## Y3AlS6 (Cmc21), temperature: 300, mass of: S, mass: 16.0
Boltzmann equation in r2SCAN, with S's mass set to 16 results
mean lattice thermal conductivity at 300 K by the Boltzmann equation in r2SCAN, with one element's mass changed: 4.59 W/(m K)
lattice thermal conductivity in its best direction at 300 K by the Boltzmann equation in r2SCAN, with one element's mass changed: 5.22 W/(m K)
lattice thermal conductivity in its worst direction at 300 K by the Boltzmann equation in r2SCAN, with one element's mass changed: 3.48 W/(m K)
ratio of the best direction's lattice thermal conductivity to the worst's at 300 K by the Boltzmann equation in r2SCAN, with one element's mass changed: 1.50
mean lattice thermal conductivity with one isotope of each element at 300 K by the Boltzmann equation in r2SCAN, with one element's mass changed: 4.60 W/(m K)
mean width of the phonons, as a share of their frequency, at 300 K by the Boltzmann equation in r2SCAN, with one element's mass changed: 1.63 %

## NiHfF6 (R-3)
r2SCAN+U results
density: 5.15 g/cm³
energy above competing phases: 13 meV/atom

## La6OsO12 (#148)
r²SCAN results
formation energy: -3.21 eV per atom

## Nb3Se5Br7 (#11)
r2SCAN+rVV10 results
formation energy: -0.92 eV per atom

## Er5Pt2Tl4(041) (#55)
r²SCAN results
work function: 3.60 eV

## Sr5Mo2N7 (#2)
r²SCAN results
remark: without LO-TO splitting
highest zone-center phonon frequency: 869 cm⁻¹

## rucklidgeite (PbBi2Te4) (R-3m)
phonons at Γ and the response to a field (r2SCAN+rVV10) results
static permittivity, as AMSET was given it: 88.0
polar phonon's effective energy: 15 meV

## K2SnS3 (P-1), (100) surface
r²SCAN results
surface energy: 0.19 J/m²

## Ba4BiO6 (#167)
r²SCAN results
volume: 19.1 Å³ per atom

## Na6MgCl8 Suzuki phase
HSE06 results
net magnetic moment: 0.00 μB per atom

## CoPdAs4 (#14)
r²SCAN results
net magnetic moment: 0.00 μB per atom

## BaHfN2 (#129)
Boltzmann equation in r2SCAN results
share of the lattice thermal conductivity that is tunnelling between modes at 300 K by the Boltzmann equation in r2SCAN: 2.93 %
ratio of the best direction's lattice thermal conductivity to the worst's at 300 K by the Boltzmann equation in r2SCAN: 1.80
lattice thermal conductivity in r2SCAN at 300 K in the worst direction: 4.21 W/(m K)
mean width of the phonons, as a share of their frequency, at 300 K by the Boltzmann equation in r2SCAN: 1.72 %
mean lattice thermal conductivity at 300 K by the Boltzmann equation in r2SCAN: 6.44 W/(m K)

## Li4Ca3Ge2N6 (#12)
r²SCAN results
shear modulus: 67 GPa
Young's modulus: 164 GPa

## BaBi2O6 (P-31m)
HSE06, on the structure from r2SCANh, of the electrons alone, at long wavelengths results
refractive index in HSE06: 1.924
birefringence in HSE06: 0.262

## LiBa2CuN2 (#136)
r2SCAN+rVV10 results
formation energy: -0.52 eV per atom

## KSmS2(10-14) (#166)
r2SCAN+rVV10 results
remark: 4f levels left out
ionization potential: 5.00 eV